Computed values

monoclinic NaAsS<sub>2</sub> (P2<sub>1</sub>/c) | r²SCAN | electric field gradient V<sub>zz</sub> at Na 0.65 ×10²¹ V/m² | EFG asymmetry parameter η at the Na site 0.61 | magnitude of e²qQ/h at the Na site 1.64 MHz | highest nuclear quadrupole resonance frequency of sodium 0.869 MHz | electric field gradient V<sub>zz</sub> at As -22.0 ×10²¹ V/m² | EFG asymmetry parameter η at the As site 0.40